Calculated properties

GaN, vacancy-S pair (V_{Ga}–S_{N}), charge 0, spin 1, about C1 symmetry, nucleus: Ga with 4 N at 1.92 to 1.95 Å, 1.94 Å from the atom with the most spin by r²SCAN on HSE06 geometries (remark: the isotropic part lacks core polarization; in a test radical the isotropic part was over 25% off the all-electron value) → ⁶⁹Ga isotropic hyperfine coupling -50.2 MHz, ⁶⁹Ga anisotropic hyperfine parameter b (A∥ = a + 2b) 1.58 MHz